First-principles data

[PBEsol+DMFT at 600 K with a fixed double counting, paramagnetic] Nb8Fe7CoSb8 [F-43m], double counting: fixed, bands: pbesol, kelvin: 600: band gap of the paramagnetic state from DMFT = 0.0 eV, effective mass enhancement from dynamical mean-field theory = 1.12, Sommerfeld coefficient γ per formula unit from DMFT = 20.2 mJ/(mol K²), local magnetic moment at long times in dynamical mean-field theory = 0.10 Bohr magnetons, highest DMFT-calculated instantaneous local moment along the quantization axis = 1.68 Bohr magnetons
[r2SCAN] monoclinic PtSnO₄ [P2/m, monoclinic]: magnetic moment per atom = 0.0 μB/atom
[r2SCAN] trigonal Zn₃Be₂O₅ [P3, trigonal]: density ρ = 5.01 g/cm3, energy relative to competing phases = 54 meV atom⁻¹, cohesive energy (E_coh) = 4.74 eV per atom
[HSE06] tetragonal LiCd₂AlTe₄ [I4̄, tetragonal]: magnetic moment per atom = 0.0 μB/atom
[r2SCAN] orthorhombic manganese(II) orthosilicate (Mn₂SiO₄) [Fddd, orthorhombic]: maximum altermagnetic splitting ΔE_max = 0.53 eV, avg. altermagnetic splitting ΔE_avg = 0.131 eV, energy of the lowest non-altermagnetic order relative to the lowest altermagnetic order = 11.7 meV per magnetic atom
[r2SCAN] tetragonal ScNb₂Pd [P4mm, tetragonal]: ΔEf = -0.4 eV per atom
[r2SCAN] triclinic Ti₄Ta [P1̄, triclinic]: shear modulus G = 24 GPa, elastic modulus (E) = 66 GPa
[r2SCAN] cubic Ba₃SrO₃ [Pm3̄m, cubic]: V/N = 23 Å3/atom
[r2SCAN] Ti2GeWN6 [R-3m]: magnetic moment per atom = 0.0 μB/atom
[r2SCAN+rVV10] Co2Zn [P-3m1]: total density of states (TDOS) at EF = 0.57 per eV per atom
[LDA] rock-salt ThN [Fm-3m]: magnetic moment per atom = 0.0 μB/atom
[r2SCAN+U] orthorhombic Fe₃V₂O₈ [Cmc2₁, orthorhombic]: density ρ = 4.68 g/cm3
[r2SCAN+rVV10] tetragonal InGaGe₂Te [I4̄m2, tetragonal]: ΔEf = -0.1 eV per atom
[r2SCAN] Mg2Si5N8 [Cc], (110) surface: E_surf = 2.1 J m-2
[r2SCAN] orthorhombic NbFeGe [Pnma, orthorhombic]: density ρ = 8.31 g/cm3, energy relative to competing phases = 10 meV atom⁻¹, cohesive energy (E_coh) = 5.35 eV per atom, total density of states (TDOS) at EF = 0.47 per eV per atom
[r2SCAN] trigonal Mn₄Fe₂Ga₃ [P3̄m1, trigonal]: computed band gap Eg = 0.0 eV